compound, space group, case, theory, average of the two in-plane principal stresses (tension taken as positive) [GPa]
graphite (C), "P63/mmc, #194", -1.2% (0001) biaxial strain, rev-vdW-DF2, -15.97